In3Li5O4 (space group C2/m) was studied in DFT-PBE, where its avg. NN distance at the Li site (2 neighbors) equals 1.893 Å.

K3Na3Li6As4 (space group Cm) was studied in DFT-PBEsol, where its avg. NN distance at the Li site (2 neighbors) equals 2.473 Å.